DFT results

* AlGa₇As₈ (space group Cm), neutral missing Ga atom (V_Ga) (site 4 of 5), 32-atom host supercell: LDA calculated energy gap between occupied and unoccupied states 0.000 eV
* TiWAlC (space group P-3m1), neutral W vacancy, 32-atom cell, from the pure elements: PW91 (remark: doubtful: it includes the strain energy of another functional's geometry) formation energy 0.54 eV
* Se (space group C2): PET-OMat-S+D3(BJ) (machine-learned potential) Hill shear modulus 14.99 GPa, Young's modulus E in the Hill approximation 37.54 GPa, isotropic Poisson ratio (VRH) 0.252 [experiment: Se (amorphous): shear modulus = 3.7 GPa, Young's modulus = 10.3 GPa (293 K), Poisson's ratio = 0.33]
* Al₂NP (space group P3m1), (112̄0)-oriented surface, slab thickness = 8.7 Å: PBE EA 3.95 eV
* Al₃Mg₅ (space group Amm2): MEAM (force field) bulk modulus K 47 GPa
* ZrTi3O8 (space group C222), neutral O vacancy (site 1 of 3), 36-atom cell, from the pure elements: SevenNet-0 (machine-learned potential) formation energy 3.95 eV
* AlGaTi₂ (space group Pmmm), neutral missing Ga atom (V_Ga), 32-atom host supercell, chemical potentials taken from the elemental phases: r2SCAN+SOC (remark: doubtful: it includes the strain energy of another functional's geometry) formation energy 3.02 eV
* Ti₆ZrHfO₁₆ (space group Pmmm): r2SCAN average volume per atom 11.0 Å3/atom
* CdB₄Sn (space group Pmmm): r2SCAN+rVV10 density of states within about 0.4 eV of the Fermi energy 0.273 states/eV per atom
* Al₅Ni₂ (space group C2/m), (100)-oriented surface, slab thickness = 8.9 Å: PET-OMat-S (machine-learned potential) specific surface energy 1.05 J m-2
* GaAl₅Se₃S₃, atomically thin sheet: LDA (remark: doubtful) electron band mass 0.49 m₀
* SnSi2GeO8 (space group P1): HSE06@PBE calculated largest eigenvalue gap in the neighborhood of the Fermi level 5.138 eV, calculated energy gap between occupied and unoccupied states 5.138 eV